DFT (PBEsol) run on TaZrN2 (P-6) finished: mass density = 10.46 g cm⁻³, mean nearest-neighbour distance = 2.155 Å, unit cell dimension a = 5.281 Å, unit-cell parameter c = 5.921 Å, mean first-shell distance at the Zr site = 2.185 Å
DFT (PBEsol) run on Fe2In (#65) (remark: not the ground state) finished: mass density = 8.939 g cm⁻³, mean nearest-neighbour distance = 2.520 Å, unit cell dimension a = 4.205 Å, lattice constant b = 7.342 Å, unit-cell parameter c = 2.726 Å, average of the 14 shortest interatomic distances from the In site = 2.783 Å